Calculated properties

Calculations on the reaction N-H* + Hf(NO3)4 → N-Hf(NO3)3* + HNO3 at a full inhibitor layer of acetic acid (bound by AcOH + NH2* → C2H3O2* + NH3; 4.3 per nm²), less one molecule per cell, on amorphous Si3N4 with 4.3 NH2 and 4.3 NH per nm² (1.16 nm² cell, gas at 10 Pa) with transition-state theory on r2SCAN+rVV10 (remark: not checked against measurements; its edge-sharing tetrahedra may be unusually reactive; one patch of a glass that a learned potential made; the slab has a lower form; with estimated vibrations) yield a log10 of the desorption rate constant of the gaseous product in s⁻¹ at 250 °C of 11.5 and a log10 γ (γ = reaction probability per collision) at 250 °C of -6.0. Calculations on the reaction [C4H9O3P]H* + Hf(NEtMe)4 → [C4H9O3P]Hf(NEtMe)3* + HNEtMe (Hf(NEtMe)4 = tetrakis(ethylmethylamido)hafnium) at a full inhibitor layer of butylphosphonic acid (bound by BuPO3H2 + OH* → PC4H10O3* + H2O; 3.4 per nm²) on amorphous SiO2 with 4.1 OH per nm² (1.45 nm² cell, gas at 10 Pa) with transition-state theory on optB88-vdW//r2SCAN+rVV10 (remark: not checked against measurements; a chelated product may be lower; one patch of a glass that a learned potential made; the slab has a lower form; with estimated vibrations) yield a log10 of the desorption rate constant of the gaseous product in s⁻¹ at 250 °C of 12.8.